Calculated properties

At the PBE+U level, Cd2Ni4Gd in I4/mcm shows a magnetic moment per atom of 1.01 μB per atom.